Task: estimate the r2SCAN result for YRu4P12 [No. 204].
Answer: Fermi-level density of states 0.24 per eV per atom

Q: What does r2SCAN give for Pt8Ga2Sb [C2/m]?
A: The N(E_F) with SOC is 0.48 per eV per atom.